Simulation summary

Within GW (G0W0 from PBEsol), BaMgSe₂ [R-3m, no. 166] (under 6 GPa) is found to have a computed band gap of 2.5 eV.

Within GW (G0W0 from PBE), ordered Hf₀.₅Zr₀.₅O₂ [Pc, no. 7] is found to have a computed band gap of 5.5 eV.